When trigonal InGaNSb (P3m1) (under biaxial strain of -2% in the (0001) plane) is calculated with LDA, the computed band gap is 0.0 eV.
We ran PBEsol on tetragonal Fe₂Co₃Ag₃ (P4mm) (uniaxially strained by +1.5% along [001], zero transverse strain) and found that its mean distance to the nearest neighbour is 2.515 Å, its shortest distance from Co to its first shell of neighbours is 2.402 Å and its longest distance from Co to its first shell of neighbours is 2.745 Å.
When orthorhombic GeNbCSn (Pmm2) is calculated with PET-OMat-S (machine-learned potential) (remark: doubtful: it relaxed to a cell whose proportions differ from the given one's by over 8%), the volume is 20 Å³/atom.
When hexagonal MnB₂ (P6/mmm) (under biaxial strain of -3.6% in the (112̄0) plane) is calculated with optB88-vdW (remark: not the ground state), the computed band gap is 0.0 eV. In the lab, unstrained MnB2 (P6/mmm) shows a band gap of 0 eV (a metal, no gap).